Task: estimate the RPBE//r2SCAN+rVV10 result for the reaction Ga-O-H* + Zr(NMe2)4 → Ga-O-Zr(NMe2)3* + HNMe2 (next cycle's ligand exchange; following O-H* + GaMe3 → O-GaMe2* + CH4 and then O-GaMe2* + H2O → O-GaMe(OH)* + CH4 and then O-GaMe(OH)* + H2O → O-Ga(OH)2* + CH4; the grafted Ga is bonded to one O and one OH of the surface) on α-cristobalite SiO₂(101) surface with 4.9 single silanol groups/nm² (1.63 nm² supercell) (remark: r2SCAN+rVV10 missed its lab check on barriers; a lower path may exist; other bonds change too; the starting surface has a lower form).
Answer: transition-state energy above the adsorbed reactants 0.42 eV, E_TS relative to the separated reactants -0.17 eV, reverse barrier from the adsorbed products 1.04 eV and largest energy rise from any state to any later state along the reaction coordinate, including product desorption 0.82 eV

Task: estimate the HSE06-D3(BJ)//r2SCAN+rVV10 result for the etch step (*Ge)2(*GeH)Ge(OH) + HF(g) → (*Ge)2(*GeH)GeF + H2O(g) (HF replacing OH) on Ge(100)-(2×1), with one OH and one H on each dimer, and every OH on the same side of the row (at the Ge that starts bonded to O at 1.80, Ge at 2.44, Ge at 2.45 and Ge at 2.52 Å, whose 1.80 Å bond breaks, 1.28 nm² cell) (remark: r2SCAN+rVV10 missed its lab check on barriers).
Answer: intrinsic activation barrier (referenced to the adsorbed reactants) 0.66 eV, barrier height relative to the separated reactants -0.08 eV, reverse barrier from the adsorbed products 0.66 eV and overall activation barrier including desorption (largest uphill energy difference from any state to a later one) 0.66 eV